| formula | space group | system | functional | remark | result |
|---|---|---|---|---|---|
| P filling a single Rh vacancy 3.3 Å beneath the MnP-type RhSi(011) surface with Si termination | - | lattice constants ordered b < a < c | rev-vdW-DF2 | a whole plane shifted sideways, so it may depend on the slab's size | height h of P above the top atoms of the bare surface -3.12 Å; P displacement from the ideal lattice site 0.46 Å; d<sub>min</sub>(P–Si) 2.37 Å; d<sub>min</sub>(P–Rh) 2.44 Å; QTAIM charge of P -0.47 e; largest atomic displacement in the host lattice 0.53 Å |
| gaseous Mo(OAc)2 | - | name: bis(acetato)molybdenum | ωB97M-V//ωB97X-D3(BJ) | - | Mo 4d character of the vertically ionized orbital 73 %; Mo 5s character of the vertically ionized orbital 16 %; O 2p character of the vertically ionized orbital 6 %; RMS radius of the vertically ionized orbital 1.4 Å |
| Si(001)-(2×1) surface terminated with hydrogen except at the reaction site | - | band of the rock of SiH3 bonded to Si (2 modes per cell) at the reacting site after the step Si2H6(g) → SiH3* + SiH3* (at the two atoms of one dimer (bare Si and bare Ge)), cell covering 2.4 square nanometres | r2SCAN+rVV10 | the product may have lower forms | intensity-weighted average harmonic wavenumber 524 1/cm; harmonic frequency of the deuterated isotopologue (D replacing H) 411 1/cm |
| hydrolytic Si–N scission mediated by aqueous H<sub>3</sub>PO<sub>4</sub> in a Si(OH)<sub>3</sub>-NH<sub>2</sub> cluster representing silicon nitride | - | extra explicit waters: 3, etchant: 1 M, mechanism: associative | PBE0-D3(BJ)/SMD//B3LYP-D4 | this method missed its lab check; in ωB97M-V/SMD it lies below a neighboring minimum, so is no barrier from that side | ΔG of TS2 vs. separated reactants (H transfer, 25 °C) -10.4 kJ mol⁻¹ |
| 5-layer stack of WSe2 in AbA CaC AbA BaB AbA stacking | - | stacking listed bottom to top, anions in uppercase | r2SCAN+rVV10 | not checked against measurements | average electrostatic potential at the atoms of layer 2 relative to those of layer 1 (layers numbered from the bottom) 53.5 mV; number of electrons transferred per unit area from layer 1 to layer 2 above it -1.51 ×10¹² cm⁻²; average electrostatic potential at the atoms of layer 3 relative to those of layer 2 (layers numbered from the bottom) -47.0 mV; number of electrons transferred per unit area from layer 2 to layer 3 above it 1.46 ×10¹² cm⁻²; average electrostatic potential at the atoms of layer 4 relative to those of layer 3 (layers numbered from the bottom) -1.0 mV; number of electrons transferred per unit area from layer 3 to layer 4 above it -0.02 ×10¹² cm⁻² |
| Si0.5Ge0.5(100)-(2×1), with one H on each dimer atom, after replacing 4.9 H per nm² by Cl | - | removal of one surface atom as SiCl(g), 1.23 nm² cell | rev-vdW-DF2//r2SCAN+rVV10 | not checked against measurements; an upper bound; one random arrangement of the alloy | energy of removal at the most favourable site found, using surface ligands where any are needed 4.97 eV |
| one Pt atom on suspended single-layer 1H-WSe<sub>2</sub> with two adjacent Se2 double vacancies, each an empty column | - | - | r2SCAN+rVV10 | this method missed its lab check | binding energy at the most stable site, relative to the free atom (positive = bound) 5.78 eV; energy at the top of the pass-through barrier, relative to the atom far from the sheet -5.12 eV; E<sub>f</sub> at the lowest-energy site (μ_Pt = bulk Pt) 0.33 eV; E<sub>f</sub> of the penetration transition state (μ_Pt = bulk Pt) 0.99 eV; relative energy of the deepest site (zero: adatom on pristine sheet) -3.09 eV; energy change from an adatom on the pristine sheet to the transition state for crossing the sheet -2.43 eV |
| a-In–Ga–Zn–O with cation ratio In:Ga:Zn = 1:2:1 | - | O atom (neighbours Ga at 1.83 Å (which has 4 O), Ga at 1.85 Å (4 O), In at 2.32 Å (6 O)), melt-quench model no. 4, without defects, 1 eV smearing, energy calibration from the experimental ZnO peak position | r2SCAN with half a core hole | not checked against measurements; a learned potential made the glass | cross section at the 1st of 2 maxima in the O K-edge NEXAFS spectrum 1.36 Mb; O K-edge absorption cross section at the 2nd of 2 peaks 0.62 Mb |
| α-cristobalite SiO2(101) with 4.9 single silanols per nm² | - | reaction O-WCl4* + H2O → O-WCl3(OH)* + HCl (co-reactant's ligand exchange; following O-H* + WCl5 → O-WCl4* + HCl; the grafted W is bonded to one O and one OH of the surface), 1.63 nm² cell | r2SCAN+rVV10 | the saddle may be that of another motion | lower bound on ν<sub>imag</sub> at the transition state 79 1/cm |
| monolayer WSe2 on a polar monolayer of α-In2Se3-type Ga2Se3 | - | 2×2 on √3×√3 cells, rotated by 30°, the polar layer strained to fit, the polar layer's dipole towards WSe2, which lies on its fourfold side | HSE06 on r2SCAN+rVV10 geometries | not checked against measurements | valence band maximum relative to the vacuum above (at 0.50 of the way from Γ to K in the supercell's folded zone) -5.419 eV; layer 1 character of the valence-band maximum (bottom layer = 1) 100 %; layer 2 character of the valence-band maximum (bottom layer = 1) 0.00 %; conduction band edge position at the folded-zone centre, referred to the vacuum above the upper surface -3.552 eV; wavefunction weight on layer 1 from the bottom at the conduction band edge E<sub>c</sub> 96 %; wavefunction weight on layer 2 from the bottom at the conduction band edge E<sub>c</sub> 4 % |
| a-InGaO (In:Ga = 1:2) | - | O atom (neighbours Ga at 1.84 Å (which has 3 O), Ga at 1.88 Å (4 O), Ga at 2.01 Å (5 O); 3.0 Å from the defect) at an O vacancy (charge +1; the missing O was bonded to 3 Ga; nearest metals Ga at 2.0 Å, Ga at 2.1 Å, Ga at 2.4 Å, Ga at 2.8 Å and Ga at 3.3 Å) | r²SCAN | not checked against measurements; a learned potential made the glass; this form is never the stable one in HSE06 | isotropic hyperfine interaction constant of the ¹⁷O nucleus -42.8 MHz; smallest-magnitude principal component of the oxygen-17 hyperfine interaction -34.5 MHz; principal ¹⁷O hyperfine coupling constant of intermediate magnitude -34.8 MHz; principal ¹⁷O hyperfine coupling constant of largest magnitude -59.0 MHz |
| interstitial H at the coincidence interface of Al-terminated θ-CuAl2(001) with Ti(0001) | - | energetically preferred interstitial position, 1.08 nm² per solute atom, surface-cell ratio 3:15, rotation angle 15°, 0.1% and -3.6% strain applied to Ti | r²SCAN | not checked against measurements; an idealized interface, with no sites tried inside the Ti; the partner has distorted; the host has moments that may be an artifact; the interface was relaxed in a higher electronic state | segregation energy relative to an interstitial site in bulk CuAl<sub>2</sub> (negative = favourable) -1.17 eV |
| gas-phase electron-impact dissociative ionization Hf(SiCl<sub>3</sub>)Cl<sub>3</sub> + e⁻ → Hf(SiCl<sub>3</sub>)Cl<sub>2</sub>⁺ (rearranged) + Cl + 2e⁻ | - | - | r2SCAN-D4//ωB97X-D3(BJ) | not checked against measurements | minimum energy thermochemically required for the reaction at 0 K 11.54 eV |
| Hf–N bond cleavage in Hf(OH)<sub>3</sub>-NHHf(OH)<sub>3</sub> (a cluster model of an oxidized hafnium nitride surface) by HCl in aqueous solution | - | reactants plus 3 explicit H2O, preformed etchant complex conc. 1 M, incoming group attaches to the metal first | PBE0-D3(BJ)/SMD//B3LYP-D4 | this method missed its lab check; the metal has fewer neighbors than in many solids, so may react far more easily than its film; the metal may hold too few waters; ωB97M-V's barriers on metals are below measured ones; forms with a further bridge, which can be much lower, were left out | overall free-energy barrier ΔG‡ (25 °C, largest climb from the reactants or any earlier minimum) 56.9 kJ mol⁻¹; per-bond log10 TST rate (rate in s⁻¹) for 1 M preassociated etchant at T = 25 °C 2.8 |
| alpha-Al2O3 | R-3c | Cl on O's site next to a vacancy of Al, charge -1, spin 1/2, about C1 symmetry, nucleus: O with 3 Al at 1.88 to 1.95 Å, with the most spin | DD-PBE0 on HSE06 geometries | - | isotropic ¹⁷O hyperfine constant A<sub>iso</sub> -64.8 MHz; anisotropic ¹⁷O hyperfine coupling constant b (A∥ = a + 2b) -126 MHz; ¹⁷O quadrupolar coupling constant C<sub>Q</sub> -13.4 MHz; spin density integrated over the atom's Voronoi cell 0.805 electrons |
| cleavage of the Ge–H bond in the germanium cluster model GeH(GeH<sub>3</sub>)<sub>2</sub>–H by HF in aqueous solution | - | 1 further explicit water, etchant at 1 mol/L, direct path with no adduct | r2SCAN-D4/SMD//B3LYP-D4 | this method missed its lab check; the change with temperature is unreliable; ωB97M-V's barriers for Ge and SiGe are far above those from measured etch rates | log₁₀(k<sub>TST</sub>/s⁻¹) per bond (80 °C, [etchant] = 1 M) -11.8 |
| AlMeCl2 adsorbed on fluorinated monoclinic HfO2(-111), with 18.3 F per nm² | - | not dissociated, surface concentration 0.76E14 cm-2 | HSE06-D3//r2SCAN+rVV10 | not checked against measurements; counts from the monomer, though the vapour can be largely dimers; the surface is metastable, as it has a lower form; a bond of the surface opens | ΔE<sub>ads</sub> (negative means binding) -1.61 eV |
| 4H-SiC | P63mc | interstitial N next to interstitial N, 4H polytype, charge -2, Cs symmetry, local vibrational mode: the 2nd highest of 6 found about its light atoms, mainly a stretch of C-N | PBEsol at r2SCAN's lattice | further local modes may be missing | harmonic frequency ω 1146 1/cm |
| CH<sub>3</sub>NHC* dissociation to CH<sub>2</sub>NHC* + H* at the (111) surface of iridium | - | - | optB88-vdW//rev-vdW-DF2 | the same calculation in rev-vdW-DF2 missed its lab check | activation barrier relative to the adsorbed reactant 1.02 eV |
| Mo in place of one Ti atom 2.2 Å below the TiN(100) surface | - | - | RPBE on rescaled rev-vdW-DF2 geometries | the same calculation in rev-vdW-DF2 missed its lab check on pure metals | substitution energy of Mo for Ti relative to bulk Mo and bulk Ti 2.78 eV; E<sub>seg</sub> (vs. equivalent site 4.2 Å deep, negative when this site is preferred) -0.28 eV |
| Si-O bond-breaking step for hydridosilsesquioxane (cluster model SiH<sub>2</sub>(OH)-OSiH<sub>3</sub>) reacting with F⁻ in water | - | extra explicit waters: 3, etchant: 1 M, mechanism: associative | DLPNO-CCSD(T)/CBS//B3LYP-D4 plus ωB97M-V/SMD solvation | this method missed its lab check; the change with temperature is unreliable; rough, as its top isn't a saddle | log₁₀(k<sub>TST</sub>/s⁻¹) per bond (80 °C, [etchant] = 1 M) 1.5 |
| zinc-blende GaAs | F-43m | interstitial N | HSE | a lower state may be missing; a charge may not be stable; this method missed its lab check | most positive stable charge 1 e |
| cubic Nb | Im-3m, no. 229 | vacancy-assisted aluminum migration, substituting for Nb, as a complex with a vacant Nb site | PBEsol on r2SCAN geometries | the same calculation in r2SCAN missed its lab check on differences between solutes | E<sub>a</sub> for diffusion, equilibrium c<sub>v</sub> 3.34 eV; extrinsic diffusion activation energy (fixed vacancy concentration) 0.48 eV |
| adsorbed O<sub>2</sub> on Co/Si-terminated CoSi<sub>2</sub>(110) | - | - | detailed balance with unit sticking on optB88-vdW//rev-vdW-DF2 | the same calculation in rev-vdW-DF2 missed its lab check on binding energies | desorption rate constant at 200 °C, log10(k/s⁻¹) -16.9; desorption rate constant at 300 °C, log10(k/s⁻¹) -11.1; desorption rate constant at 400 °C, log10(k/s⁻¹) -7.1 |